Computed values

aqueous Si(SiH3)3–F + H2O reaction (Si–F cleavage, cluster model of Si following a halogen etch), pure water, 2 explicit water molecules added, via the associative pathway
functional: DLPNO-CCSD(T)/CBS//B3LYP-D4 plus ωB97M-V/SMD solvation
remark: this method missed its lab check
effective activation Gibbs energy at 25 °C (maximum rise above the lowest preceding minimum, reactants included): 100.1 kJ mol⁻¹
common logarithm of the transition-state theory (TST) rate per bond per second in pure water at 25 °C: -4.8

attack of F⁻(aq) that cleaves the Y–O linkage in Y(OH)2(H2O)–OSi(OH)3 (a molecular model of yttrium silicate), 3 extra explicit H2O, [etchant] = 1 M, incoming ligand coordinates to the metal first
functional: PBE0-D3(BJ)/SMD//B3LYP-D4
remark: this method missed its lab check; the metal has fewer neighbors than in many solids, so may react far more easily than its film; the metal may hold too few waters; ωB97M-V's barriers on metals are below measured ones; forms with a further bridge, which can be much lower, were left out
effective activation Gibbs energy at 25 °C (maximum rise above the lowest preceding minimum, reactants included): 33.5 kJ mol⁻¹
log10(k_Eyring/s⁻¹) per bond at 25 °C with 1 mol/L etchant: 6.9